Calculations on CaYO₂(O₂) (Cm, No. 8) with r2SCAN, with HSE06's ε∞ yield a highest phonon frequency at Γ with the non-analytical term correction of 1199 cm-1.